DFT-r2SCAN gives CuTbSi2 (space group Cmcm, #63) an enthalpy of formation of -0.65 eV per atom.